Calculated properties

* MoSi2(110)/Si(001) interface with Te substituted for Si, 1.12×10¹⁴/cm²: HSE06 (remark: the reference site may not be converged; an idealized interface; the same calculation in r2SCAN failed its lab check) segregation energy (from the interior of Si) -2.24 eV, segregation energy (from the interior of MoSi2) -3.10 eV, partition energy (inside MoSi2 less inside Si) 0.86 eV